{"formula": "Ti2RuCN2", "sg": "Imm2", "xc": "PBE+D3(BJ)-ATM", "volume [Å³ per atom]": 10}
{"formula": "tetragonal Al3 Rh1", "sg": "No. 123", "xc": "DFT-PBE", "volume [Å³ per atom]": 15}